Calculated properties

formula; space group; functional; average volume per atom [Å3/atom]
KMgBiBr6; P312; r²SCAN0; 35.2